First-principles data

Calculations on HfCl4 adsorbed on a full inhibitor layer of methanesulfonic acid (bound by MeSO3H + OH* → CH3SO3* + H2O; 3.4 per nm²) on a-SiO2 slab with 4.1 surface OH per nm² (1.45 nm² cell, gas at 10 Pa) with transition-state theory on rev-vdW-DF2//r2SCAN+rVV10 (remark: not checked against measurements; one patch of a glass that a learned potential made; the slab has a lower form; with estimated vibrations) yield a log10 of the equilibrium site occupancy (fraction of sites) by the intact molecule at 250 °C, neglecting reactions of -5.5.

With harmonic transition-state theory on optB88-vdW//rev-vdW-DF2, we obtain for the reaction CH3CHCH* → CH3CCH* + H* on Al/Ni-terminated NiAl(110) (remark: the same calculation in rev-vdW-DF2 missed its lab check on barriers) a 200 °C forward rate constant, log10(k/s⁻¹) of 6.2, a 300 °C forward rate constant, log10(k/s⁻¹) of 7.4, a 400 °C forward rate constant, log10(k/s⁻¹) of 8.2 and a 300 °C reverse rate constant per site at unit coverages, log10(k/s⁻¹) of 4.3.